Calculated properties

We ran r²SCAN on brittle cleavage along a (111) sheet of Be solutes occupying Si lattice sites in cubic Si (space group #227) (1.95 Be atoms/nm² (1 per 4 primitive surface cells), charge-neutral supercell, cleaved between atomic layers 2.36 Å apart) (remark: on a k-mesh that may miss the band edges) and found that its calculated energy gap E_g with the separation across the cleavage plane rigidly increased by 0.25 Å is 0.00 eV, its calculated energy gap E_g with the separation across the cleavage plane rigidly increased by 0.45 Å is 0.00 eV, its calculated energy gap E_g with the separation across the cleavage plane rigidly increased by 0.58 Å is 0.00 eV, its calculated energy gap E_g with the separation across the cleavage plane rigidly increased by 0.65 Å is 0.00 eV, its calculated energy gap E_g with the separation across the cleavage plane rigidly increased by 0.9 Å is 0.00 eV and its calculated energy gap E_g with the separation across the cleavage plane rigidly increased by 1.4 Å is 0.00 eV.